Computed values

Calculations on Ca4Zn4AsP3H4 (Cm) with PBEsol yield a ΔE_mix vs. P63mc CaZnPH and P63mc CaZnAsH of 1.801 meV/atom.